Computed values

formula, symmetry, system, functional, percentage ratio of third-order to harmonic forces under classical thermal sampling, % of heat-carrying phonon scattering from 4ph processes, percentage contribution of tunneling to thermal conductivity
WMoSe2S2, P3m1, at 600 K, r2SCAN+rVV10, 17, 5, 0.00